The F-Sc pair (F_O–Sc_Hf) in o-hafnium oxide (No. 29) (charge -1, spin 1/2, on the O site with 3 Hf at a mean 2.10 Å, about C1 symmetry, nucleus: Hf with 7 O at 2.04 to 2.26 Å, 3.25 Å from the atom with the most spin) was studied in r2SCAN on HSE06 geometries (remark: hardly checked against measurements for such a metal; this charge is never the stable one; the electron may be partly the host's own; the orbital term is left out, and may be large; the isotropic part lacks core polarization), where its ¹⁷⁷Hf Fermi contact hyperfine interaction equals -4.80 MHz and its axial part (A∥ − A_iso)/2 of the ¹⁷⁷Hf hyperfine tensor equals 7.24 MHz.
The N-Sc pair (N_O–Sc_Hf) in ordered Hf0.5Zr0.5O2 (No. 7) (polar orthorhombic phase, Hf and Zr in alternate (001) planes, charge +3, spin 1/2, on the O site with 2 Hf and 1 Zr at a mean 2.11 Å, about C1 symmetry, nucleus: Hf with 6 O at 2.05 to 2.23 Å and 1 N at 2.30 Å, 2.3 Å from the atom with the most spin) was studied in PBEsol on HSE06 geometries (remark: the isotropic part lacks core polarization), where its ¹⁷⁷Hf Fermi contact hyperfine interaction equals -6.89 MHz and its axial part (A∥ − A_iso)/2 of the ¹⁷⁷Hf hyperfine tensor equals 0.82 MHz.